Calculated properties

crystal; space group; system; theory; defect's donor level by DD-RSH-CAM, below the conduction-band bottom [eV]; defect's acceptor level by DD-RSH-CAM, above the valence-band top [eV]; defect's deepest level by DD-RSH-CAM, from the nearer band edge [eV]
zinc-blende gallium(III) arsenide; -; substitutional Pd on the Ga site; the study of a defect in DD-RSH-CAM (in r2SCAN's lattice); 1.22; 0.67; 0.67
As16 S17; P1; Li interstitial; the study of a defect in DD-RSH-CAM (on r2SCAN+rVV10's structures); 0.81; 2.22; 0.81